Calculated properties

Compound  Case  Method  Remark  Result
the reaction (CH3)2NNH2* → N(CH3)2* + NH2* on Ru(0001) precovered with 1.9 chd per nm²  1.59 nm² cell, chd: 1,3-cyclohexadiene  RPBE//rev-vdW-DF2  the reactant is unbound in this method, so this means little  transition-state energy relative to the adsorbed reactant 0.33 eV
amorphous indium-gallium oxide (1:2 In:Ga)  O atom (neighbours Ga at 1.82 Å (which has 5 O), Ga at 1.89 Å (5 O), Ga at 2.04 Å (5 O)), no defects, quench #3  r²SCAN ΔSCF  not checked against measurements; a learned potential made the glass  O 1s binding energy relative to the average for oxygen in the defect-free film -0.18 eV
hydroxylated α-Al2O3(0001) slab carrying 15.3 bridging OH groups per square nanometer of surface  C atom (bonded to H, 2 C and La; one of 15 alike) of intact adsorbed LaCp3, areal coverage of 0.73 per square nanometer  r²SCAN ΔSCF on r²SCAN+rVV10 geometries  not checked against measurements  initial-state part of the C 1s shift (relative to C bonded to H, 2 C and La in gaseous LaCp3) -0.71 eV
Zr2Al2O7 (amorphous)  one Ar atom, at one cell's bottleneck, in a ring of 2 Al, 3 Zr and 5 O atoms, centred 1.29 Å from the nearest atom of the undisturbed glass, closest contact Ar to O 2.43 Å  rev-vdW-DF2 on r²SCAN+rVV10 geometries  not checked against measurements; a learned potential made the glass; bonds of the glass change; a lower path may be missing  Ea for permeation (highest transition state on the easiest route through the glass vs. the free gas) 5.73 eV; diffusion activation energy ED (maximum along the most favourable pathway through the glass, measured from the most stable site) 2.61 eV